Formula & Case & Functional & Remark & Result \\
\hline
underdense amorphous InGaZnO4 of density 5.24 g/cm³ & O atom (bonded to 1 In, 1 Ga and 1 Zn; 3.01 Å from the defect) at an O vacancy holding two H (charge 0; as two H on metals; the missing O was bonded to 2 Ga and 2 Zn; nearest metals Ga at 1.8 Å, Zn at 2.1 Å, Ga at 2.7 Å, Zn at 2.7 Å and Zn at 3.6 Å) & HSE06 on r2SCAN geometries & such values missed their lab check; a learned potential made the glass; includes a lasting rearrangement of the glass; the sign means little, as η is near 1 & ¹⁷O quadrupole coupling C_Q (eQV_zz/h) 4.29 MHz \\
technetium–tellurium neutral-atom pair in isolation & lowest electronic state found, head-on collision, by centre-of-mass energy & scalar-relativistic Hartree-Fock & not checked against measurements & r_min(E = 1000 eV) 0.711 Å; r_min(E = 3000 eV) 0.511 Å \\